Computed values

LDA (VWN) gives alpha-lithium metaaluminate (pressurized to 6 GPa) an average electron effective mass of 0.54 m_0. rSCAN predicts that ordered InP0.375As0.625 in Pm has an average electron effective mass of 0.03 m_0. SCAN predicts that In2Ga3AlP6 in Cm has an average electron effective mass of 0.19 m_0. r²SCAN predicts that NaInGeF6 in F-43m (remark: doubtful) has an average electron effective mass of 1.00 m_0.